Computed values

tetragonal MnW₂B₂ (P4/mbm, tetragonal), element: Mn, temperature: 1600, vacancies: 4 | PET-OMat, by classical dynamics (remark: an upper limit) | log10 Mn self-diffusivity (or upper limit) in MD simulations with a universal machine-learned force field at T = 1600 K and 4% Mn-site vacancy concentration: -7.37 cm²/s